DFT results

Within PBEsol, the (210) surface plane of Ba2Pd (space group #123) is found to have a surface energy of 0.5 J/m².